Q: What does DFT (r2SCAN) give for the La-Mg-Cu-Au compound LaMg2CuAu4 in #166?
A: The bare plasma frequency ωpl is 4.91 eV, the root mean square (RMS) electron velocity on the Fermi surface is 6.61 ×10⁵ m/s, the ρ0 × λ is 14.7 ×10⁻¹⁶ Ω m², the smallest intraband plasma frequency is 3.60 eV, the maximum plasma energy ħω_p is 5.45 eV and the resistivity–mean free path product along the best axis is 12.4 ×10⁻¹⁶ Ω m².

Q: What does DFT (r2SCAN) give for AlAu2InPd2Ti2 in #115?
A: The bare plasma frequency ωpl is 3.79 eV, the root mean square (RMS) electron velocity on the Fermi surface is 4.16 ×10⁵ m/s, the ρ0 × λ is 15.3 ×10⁻¹⁶ Ω m², the smallest intraband plasma frequency is 3.30 eV, the maximum plasma energy ħω_p is 4.01 eV and the resistivity–mean free path product along the best axis is 14.0 ×10⁻¹⁶ Ω m².

Task: estimate the DFT (r2SCAN) result for barium strontium palladium silicide (BaSrPd4Si2) in #187.
Answer: bare plasma frequency ωpl 5.82 eV, root mean square (RMS) electron velocity on the Fermi surface 7.48 ×10⁵ m/s, ρ0 × λ 11.8 ×10⁻¹⁶ Ω m², smallest intraband plasma frequency 0.93 eV, maximum plasma energy ħω_p 7.10 eV and resistivity–mean free path product along the best axis 8.03 ×10⁻¹⁶ Ω m²

Task: estimate the DFT (r2SCAN) result for MgAl2 in Fd-3m.
Answer: bare plasma frequency ωpl 8.06 eV, root mean square (RMS) electron velocity on the Fermi surface 11.4 ×10⁵ m/s and ρ0 × λ 8.95 ×10⁻¹⁶ Ω m²

Q: What does DFT (r2SCAN) give for Al2MnPdPt2Ti2 in #115?
A: The bare plasma frequency ωpl is 2.81 eV, the root mean square (RMS) electron velocity on the Fermi surface is 2.89 ×10⁵ m/s, the ρ0 × λ is 19.3 ×10⁻¹⁶ Ω m², the smallest intraband plasma frequency is 2.75 eV, the maximum plasma energy ħω_p is 2.91 eV and the resistivity–mean free path product along the best axis is 18.0 ×10⁻¹⁶ Ω m².

Q: What does DFT (r2SCAN) give for N3SY4 in #166?
A: The bare plasma frequency ωpl is 3.57 eV, the root mean square (RMS) electron velocity on the Fermi surface is 6.75 ×10⁵ m/s, the ρ0 × λ is 27.0 ×10⁻¹⁶ Ω m², the smallest intraband plasma frequency is 2.08 eV, the maximum plasma energy ħω_p is 4.12 eV and the resistivity–mean free path product along the best axis is 20.9 ×10⁻¹⁶ Ω m².

Task: estimate the DFT (r2SCAN) result for CCr2Ge2Sc2 in #12.
Answer: bare plasma frequency ωpl 2.07 eV, root mean square (RMS) electron velocity on the Fermi surface 2.60 ×10⁵ m/s, ρ0 × λ 31.1 ×10⁻¹⁶ Ω m², smallest intraband plasma frequency 1.46 eV, maximum plasma energy ħω_p 2.70 eV and resistivity–mean free path product along the best axis 18.5 ×10⁻¹⁶ Ω m²

Q: What does DFT (r2SCAN) give for the Ca-La-Mg compound Ca4LaMg5 in #123?
A: The bare plasma frequency ωpl is 3.75 eV, the root mean square (RMS) electron velocity on the Fermi surface is 4.64 ×10⁵ m/s, the ρ0 × λ is 17.4 ×10⁻¹⁶ Ω m², the smallest intraband plasma frequency is 3.22 eV, the maximum plasma energy ħω_p is 3.99 eV and the resistivity–mean free path product along the best axis is 15.6 ×10⁻¹⁶ Ω m².

Task: estimate the DFT (r2SCAN) result for the La-Mg-Pd-Sn compound La2MgPd3Sn4 in #115.
Answer: bare plasma frequency ωpl 4.29 eV, root mean square (RMS) electron velocity on the Fermi surface 6.39 ×10⁵ m/s, ρ0 × λ 17.8 ×10⁻¹⁶ Ω m², smallest intraband plasma frequency 3.18 eV, maximum plasma energy ħω_p 4.75 eV and resistivity–mean free path product along the best axis 14.6 ×10⁻¹⁶ Ω m²

Task: estimate the DFT (r2SCAN) result for AsB2InNb4 in #187.
Answer: bare plasma frequency ωpl 2.12 eV, root mean square (RMS) electron velocity on the Fermi surface 3.05 ×10⁵ m/s, ρ0 × λ 40.7 ×10⁻¹⁶ Ω m², smallest intraband plasma frequency 2.10 eV, maximum plasma energy ħω_p 2.16 eV and resistivity–mean free path product along the best axis 36.3 ×10⁻¹⁶ Ω m²

Task: estimate the DFT (r2SCAN) result for the Nb-Pd-Ga compound NbPdGa in #107.
Answer: bare plasma frequency ωpl 4.57 eV, root mean square (RMS) electron velocity on the Fermi surface 5.49 ×10⁵ m/s, ρ0 × λ 14.3 ×10⁻¹⁶ Ω m², smallest intraband plasma frequency 4.00 eV, maximum plasma energy ħω_p 4.84 eV and resistivity–mean free path product along the best axis 11.9 ×10⁻¹⁶ Ω m²

Q: What does DFT (r2SCAN) give for tantalum rhodium silicide (TaRhSi) in #11?
A: The bare plasma frequency ωpl is 1.94 eV, the root mean square (RMS) electron velocity on the Fermi surface is 2.57 ×10⁵ m/s, the ρ0 × λ is 37.2 ×10⁻¹⁶ Ω m², the smallest intraband plasma frequency is 1.30 eV, the maximum plasma energy ħω_p is 2.72 eV and the resistivity–mean free path product along the best axis is 20.9 ×10⁻¹⁶ Ω m².